Computed values

With PBE0-D3(BJ)//ωB97X-D3(BJ), we obtain for the gas-phase dissociative ionization e⁻ + InMe3(PMe3) → InMe3⁺ + PMe3 + 2 e⁻ (remark: not checked against measurements) a thermodynamic threshold energy at 0 K of 8.68 eV.
Calculations on dissociative ionization of gaseous C2F5COF into CF3CFCFO + F⁺ + 2 e⁻ by electron impact (parent molecule: pentafluoropropionyl fluoride) with PBE0-D3(BJ)//ωB97X-D3(BJ) yield a thermodynamic threshold energy at 0 K of 21.81 eV.
With B2GP-PLYP-D3(BJ)//ωB97X-D3(BJ), we obtain for the gas-phase DEA reaction SiFCl + e⁻ → SiCl⁻ + F (remark: not checked against measurements) a thermodynamic threshold energy at 0 K of 5.11 eV.
Calculations on the dissociative attachment process e + SiF2Cl → Cl⁻ + SiF2 in the gas phase with PBE0-D3(BJ)//ωB97X-D3(BJ) (remark: not checked against measurements) yield a thermodynamic threshold energy at 0 K of -0.72 eV.
Calculations on the dissociative attachment process e + TaF5 → F⁻ + TaF4 in the gas phase with CCSD(T)//ωB97X-D3(BJ) (remark: not checked against measurements) yield a thermodynamic threshold energy at 0 K of 2.67 eV.
Calculations on dissociative ionization of gaseous CFBr2I into CFBr2 + I⁺ + 2 e⁻ by electron impact with B2GP-PLYP-D3(BJ)//ωB97X-D3(BJ) (remark: this method's mean absolute error is over its lab check's limit) yield a thermodynamic threshold energy at 0 K of 12.12 eV.
With r2SCAN-D4//ωB97X-D3(BJ), we obtain for the gas-phase DEA reaction TaCl(NH2) + e⁻ → Ta(NH2)⁻ + Cl (remark: not checked against measurements; a ground state's spin is unsure) a thermodynamic threshold energy at 0 K of 4.89 eV.
With PBE0-D3(BJ)//ωB97X-D3(BJ), we obtain for dissociative ionization of gaseous InFI2 into InI2 + F⁺ + 2 e⁻ by electron impact (remark: not checked against measurements) a thermodynamic threshold energy at 0 K of 21.70 eV.